{"formula": "CaPt2O4", "sg": "P42/mmc, no. 131", "case": "neutral N_i, 28 atoms per supercell, pure elements as reference", "xc": "mBEEF", "remark": "doubtful: it includes the strain energy of another functional's geometry", "formation enthalpy [eV]": 2.74}
{"formula": "HfSn3O8", "sg": "Immm, no. 71", "case": "neutral V_O (site 1 of 3), 24 atoms per supercell, pure elements as reference", "xc": "DFT-PBEsol", "formation enthalpy [eV]": 4.23}
{"formula": "Rb2KAs", "sg": "P63/mmc, no. 194", "case": "neutral F_i, 32 atoms per supercell, pure elements as reference", "xc": "DFT-HSE06", "remark": "doubtful: it includes the strain energy of another functional's geometry", "formation enthalpy [eV]": -4.30}
{"formula": "LaPtGaN", "sg": "P4/nmm, no. 129", "case": "neutral Ga_Pt, 32 atoms per supercell, pure elements as reference", "xc": "DFT-r2SCAN", "formation enthalpy [eV]": 1.17}
{"formula": "Sc2Zn2Sn", "sg": "P4/mbm, no. 127", "case": "neutral V_Sc, 30 atoms per supercell, pure elements as reference", "xc": "r²SCAN+SOC", "remark": "doubtful: it includes the strain energy of another functional's geometry", "formation enthalpy [eV]": 3.07}
{"formula": "ordered Zr0.25Ti0.75Se2", "case": "neutral Zr_Ti in a sheet, 36 atoms per supercell, pure elements as reference", "xc": "DFT-r2SCAN", "formation enthalpy [eV]": -0.77}
{"formula": "Y3Zn", "sg": "P4/mmm, no. 123", "case": "neutral O_i, in the yttrium-rich limit, using a cell of 32 atoms", "xc": "MACE-MPA-0 (machine-learned potential)", "formation enthalpy [eV]": -6.03}
{"formula": "HfGeO4", "sg": "I41/amd, no. 141", "case": "neutral V_O, 36 atoms per supercell, pure elements as reference", "xc": "TM", "remark": "doubtful: it includes the strain energy of another functional's geometry", "formation enthalpy [eV]": 3.82}
{"formula": "Ti3Pd4", "sg": "R-3, no. 148", "case": "neutral V_Pd (14-fold site), in the titanium-rich limit, using a cell of 28 atoms", "xc": "PET-OMAD-S (machine-learned potential)", "formation enthalpy [eV]": 0.75}
{"formula": "Ba2CoAgN", "sg": "P4/mmm, no. 123", "case": "neutral V_Ag, 30 atoms per supercell, pure elements as reference", "xc": "r²SCAN+rVV10", "formation enthalpy [eV]": 0.30}
{"formula": "ordered ZnS0.5Se0.5", "sg": "Cm, no. 8", "case": "neutral V_Se (site 1 of 4), 32 atoms per supercell, pure elements as reference", "xc": "DFT-PBEsol", "remark": "doubtful: it relaxed to a cell whose proportions differ from the given one's by over 8%", "formation enthalpy [eV]": 3.24}
{"formula": "Ge7S2Se2Te3", "sg": "Cm, no. 8", "case": "neutral Cu_i, 56 atoms per supercell, pure elements as reference", "xc": "DFT-PBEsol", "remark": "doubtful", "formation enthalpy [eV]": 1.39}
{"formula": "Ca6NbO8", "sg": "Fm-3m", "case": "neutral Ca vacancy, 30-atom cell, from the pure elements", "xc": "DFT-r2SCAN", "formation enthalpy [eV]": 1.12}
{"formula": "HfGaAl2", "sg": "I4/mmm, no. 139", "case": "neutral Ga_Al, 36 atoms per supercell, pure elements as reference", "xc": "DFT-r2SCAN", "formation enthalpy [eV]": 0.03}
{"formula": "Sn5C3Ge2", "sg": "P3m1, no. 156", "case": "neutral V_Ge (site 1 of 2), 30 atoms per supercell, pure elements as reference", "xc": "MACE-MPA-0 (machine-learned potential)", "formation enthalpy [eV]": -0.40}
{"formula": "MgCuAs", "sg": "P3m1, no. 156", "case": "neutral V_Cu (10-fold site), 54 atoms per supercell, pure elements as reference", "xc": "r²SCAN+rVV10", "formation enthalpy [eV]": -0.52}
{"formula": "SnSi6CGe6", "sg": "P1, no. 1", "case": "neutral V_Ge (site 2 of 6), 28 atoms per supercell, pure elements as reference", "xc": "DFT-HSE06", "remark": "doubtful: it includes the strain energy of another functional's geometry", "formation enthalpy [eV]": 3.07}
{"formula": "LaAgGeTe3", "sg": "P21/m, no. 11", "case": "neutral Te_Ge, 24 atoms per supercell, pure elements as reference", "xc": "optB88-vdW", "remark": "doubtful: it includes the strain energy of another functional's geometry", "formation enthalpy [eV]": 1.34}
{"formula": "Hf3WAl8", "sg": "Cm, no. 8", "case": "neutral V_Hf (next to 12 Al and 4 Hf), 36 atoms per supercell, pure elements as reference", "xc": "optB88-vdW", "remark": "doubtful: it includes the strain energy of another functional's geometry", "formation enthalpy [eV]": 2.79}
{"formula": "Zr5AgIn3", "sg": "P63/mcm, no. 193", "case": "neutral V_Zr (14-fold site), 36 atoms per supercell, pure elements as reference", "xc": "PET-OMAD-S (machine-learned potential)", "formation enthalpy [eV]": 2.44}
{"formula": "Ti6NO", "sg": "P-31c, no. 163", "case": "neutral V_O, 64 atoms per supercell, pure elements as reference", "xc": "DFT-HSE06", "remark": "doubtful: it includes the strain energy of another functional's geometry", "formation enthalpy [eV]": 6.01}
{"formula": "ordered CsCuS0.5Se0.5", "sg": "Amm2, no. 38", "case": "neutral V_S, 36 atoms per supercell, pure elements as reference", "xc": "DFT (LDA)", "remark": "doubtful: it includes the strain energy of another functional's geometry", "formation enthalpy [eV]": 3.78}
{"formula": "VWN2", "sg": "P3m1, no. 156", "case": "neutral Vac_W (site 1 of 3), 48 atoms per supercell, pure elements as reference", "xc": "DFT-HSE06", "remark": "doubtful: it includes the strain energy of another functional's geometry", "formation enthalpy [eV]": 0.85}
{"formula": "Ti4MoSi3", "sg": "Cmmm, no. 65", "case": "neutral H_i, 32 atoms per supercell, pure elements as reference", "xc": "PET-OMat-S (machine-learned potential)", "formation enthalpy [eV]": -0.38}